{"compound": "As5 In6 P1", "space_group": "No. 8", "system": "neutral missing In atom (site 3 of 6), relative to the pure elements, supercell of 36 atoms", "method": "PET-MAD-S 1.6 (machine-learned potential)", "defect formation energy [eV]": 3.92}